Simulation summary

* (10-10)-oriented Ti5In surface (P-62m), 17.5 Å film: rev-vdW-DF2 density of states within about 0.2 eV of the Fermi energy 1.321 states/eV per atom
* SrIrNiSb2, thin film exposing the (100) face, about 11 Å thick (on the ordered crystal's own axes), with Rh for the outermost Ir: TM work function φ 3.93 eV
* Sr2Ca2MgAg (P-1): r2SCAN heat of formation -0.09 eV/atom
* Y4GaN3 (P6_3/mmc), neutral N self-interstitial, 48-atom cell, from the pure elements: PBEsol energy of formation -0.29 eV
* Cd6STe5 (P3m1), Ag substituting for Cd (site 4 of 6), 1 in 18: DD-r2SCANH (remark: doubtful) calculated largest energy gap near the Fermi level 0.963 eV, net spin magnetization integrated over the cell 0.000 Bohr magnetons, max. atomic spin moment ms 0.000 Bohr magnetons
* CuAlTe2 (copper aluminum ditelluride) (I-42d): r2SCAN V/N 27.4 Å³ per atom
* ordered W0.5Mo0.5O2 (P-6m2), neutral vacant O site (next to 3 Mo), under +2% of biaxial strain in the (0001) plane, 24-atom cell, from the pure elements: r2SCAN (remark: doubtful: it includes the strain energy of another functional's geometry) energy of formation 4.63 eV
* Ba10Sr5O13Br2 (P1), far pair: MS0 (remark: doubtful: it includes the strain energy of another functional's geometry) defect–defect interaction energy (negative if attractive) 0.156 eV
* Hf2Mo2C3 (P-1), neutral vacant C site (next to 4 Hf and 2 Mo), 35-atom cell: HSE06 density of states within about 0.4 eV of the Fermi energy 0.320 states/eV per atom
* scheelite-type BaWO4 (I41/a), Mn substituting for W, 1 in 4: HSE06 (remark: doubtful) calculated largest energy gap near the Fermi level 2.080 eV
* Ni6V6O19Cl2 (P1), middle pair: PBEsol (remark: doubtful: the cells may differ in a second way, such as a distortion that only some of them made, so their differences needn't come from the stated change) defect–defect interaction energy (negative if attractive) -0.365 eV
* Yb7Au3 (P6_3mc), Y substituting for Yb (site 1 of 3), 1 in 28: PBEsol (remark: doubtful: two programs disagree under PBEsol) density of states within about 0.4 eV of the Fermi energy 6.173 states/eV per atom
* HfRuPtSi2 (I-4m2), Co substituting for Pt, 1 in 5: HSE06 density of states within about 0.4 eV of the Fermi energy 0.282 states/eV per atom
* LaAu10Ag2 (P-1), Pb substituting for Ag, 1 in 4: PBEsol density of states within about 0.4 eV of the Fermi energy 0.348 states/eV per atom
* (11-20)-oriented 2H-gold surface, 7.2 Å film: PBEsol (remark: doubtful) density of states within about 0.2 eV of the Fermi energy 0.281 states/eV per atom
* Ni5GeAs2 (Immm), (001) surface, 5.6 Å film: PET-OMat-S (machine-learned potential) specific surface energy 1.09 J m-2
* (001)-oriented Hf2Ta2C3 surface (C2/m), 15.9 Å film: SCAN+rVV10 work function φ 3.97 eV
* In4Ta3NbO16 (C2): r2SCAN (remark: doubtful) electron effective mass 5.12 m_0
* (100)-oriented Pd2Cu2InSn surface (I4mm), 3.8 Å film: PBEsol work function φ 4.58 eV
* Ta3Sn (Pm-3n), Bi substituting for Sn, 25% Bi: optB88-vdW density of states within about 0.4 eV of the Fermi energy 0.939 states/eV per atom
* Rb2NaHgF6 (Fm-3m), In substituting for Hg, 1 in 4: TASK (remark: doubtful: the average over energy may be far from the value at the Fermi level itself, and can even change the other way) density of states within about 0.4 eV of the Fermi energy 0.402 states/eV per atom
* LiYCu2P2, (10-10) film, about 14 Å thick, with Au for the outermost Cu: PBEsol density of states within about 0.2 eV of the Fermi energy 0.165 states/eV per atom
* (11-20)-oriented YScSb2 surface (P-3m1), 12.6 Å film: r2SCAN+SOC work function φ 4.22 eV
* Ag5Cu (P-3m1), Pt substituting for Cu, 1 in 4: r2SCAN+rVV10 density of states within about 0.4 eV of the Fermi energy 0.254 states/eV per atom
* (010)-oriented Pb5S2SeTe2 surface (Imm2), 12.4 Å film: r2SCAN ionization potential 4.65 eV
* Zr3Ti3GeSi2 (P31m), neutral vacant Ti site, 27-atom cell: optB86b-vdW density of states within about 0.4 eV of the Fermi energy 0.899 states/eV per atom
* Rb2AgRhCl6 (P-3m1), (11-20) surface, 10.4 Å film: r2SCAN electron affinity χ 4.45 eV
* LaPdHg (P-62m): r2SCAN+D3(BJ)-ATM V/N 23.5 Å³ per atom
* Ba3ScRu2O9 (P-3m1), neutral Ba self-interstitial, 30-atom cell: r2SCAN density of states within about 0.4 eV of the Fermi energy 0.270 states/eV per atom, net spin magnetization integrated over the cell 0.000 Bohr magnetons, max. atomic spin moment ms 1.392 Bohr magnetons
* Ba2Ca2ZnCd (Pm): PET-OMAD-S (machine-learned potential) energy of mixing ΔE_mix (reference states: BaCaZn and BaCaCd, both in space group Cmcm) 4.817 meV atom⁻¹
* MgCdZnSe3 (P3m1), (11-20) surface, 10.4 Å film: HSE06 calculated band-gap energy 2.70 eV
* Ti2ZrMoSe8 (C2/m), two-dimensional crystal, 2 layers: r2SCAN+rVV10 work function φ 5.62 eV